{"formula": "NCHCHN(ads) → CHCHN(ads) + N(ads) on NiAl(110) with mixed Al/Ni termination", "xc": "optB88-vdW//rev-vdW-DF2", "remark": "the same calculation in rev-vdW-DF2 missed its lab check", "E_a from the adsorbed reactant [eV]": 1.82}
{"formula": "H transfer to the surface (SiHCl3* → SiCl3* + H*) on the Si-terminated C54-TiSi2(111) slab with a preadsorbed Si adlayer of 8.8 atoms nm⁻²", "case": "in-plane cell area 1.36 nm²", "xc": "RPBE//rev-vdW-DF2", "remark": "the reactant is unbound in this method, so this means little", "E_a from the adsorbed reactant [eV]": 1.17}